DFT results

| Compound | System | Functional | Remark | Result |
|---|---|---|---|---|
| reaction RuO(EtCp)* → Ru(EtCp)* + O* on Ru(10-11) | - | optB88-vdW//rev-vdW-DF2 | this method puts whole depositions too far uphill | reaction energy (each species adsorbed separately) -0.52 eV |
| (110) surface of molybdenum carrying 3.6 I per nm² on the terrace | etch step *MoI + *I → MoI2(g) (the Mo is an adatom, and takes I from the terrace), 1.12 nm² surface cell | r²SCAN+rVV10 | not checked against measurements | reaction energy (to the adsorbed product in its lowest form found) -0.19 eV |